First-principles data

At the DFT (PBEsol) level, SrCuGe (I41md) (remark: without LO-TO splitting) shows an ω_max(Γ) of 207 1/cm.

At the r²SCAN+D3(BJ) level, HfSSe (P3m1) shows a V/N of 24 Å³ per atom.

At the hybrid DFT (HSE06) level, InAg4Y3O8 (R-3m, rhombohedral) shows a calculated energy gap of 3.2 eV.

At the PBEsol+DMFT level, LuCuNO (P4/mmm) shows a largest persistent d-electron local moment in the paramagnet of 0.017 Bohr magnetons, a largest unscreened (instantaneous) d-shell local moment of 0.402 Bohr magnetons and a mass enhancement factor of 1.004.